Simulation summary

Q: What does r²SCAN+U give for CrYbTeO6 (P-31c, #163)?
A: The formation enthalpy is -2.28 eV atom⁻¹.

Q: What does DFT-r2SCAN give for Ru2SrAs2 (I4/mmm, #139)?
A: The formation enthalpy is -0.77 eV atom⁻¹.

Q: What does DFT-r2SCAN give for UScBiO6 (P-31c, #163)?
A: The formation enthalpy is -2.87 eV atom⁻¹.

Task: estimate the DFT-r2SCAN result for laurionite-type PbOHBr.
Answer: formation enthalpy -1.18 eV atom⁻¹

Task: estimate the DFT-r2SCAN result for defect chalcopyrite Al2HgSe4.
Answer: formation enthalpy -0.83 eV atom⁻¹

Q: What does DFT-r2SCAN give for Hg2Sb2O7 pyrochlore?
A: The formation enthalpy is -1.18 eV atom⁻¹.

In experiments on CoTe2 (Pnnm), the formation enthalpy is -19.5 kcal/mol (measured at 603-723 K, corrected to 298 K with estimated heat capacity change, emf cell).
Q: What does DFT-r2SCAN give for orthorhombic CoTe2?
A: The formation enthalpy is -0.17 eV atom⁻¹.

Task: estimate the DFT-r2SCAN result for FeP4 (C2221, #20).
Answer: formation enthalpy -0.33 eV atom⁻¹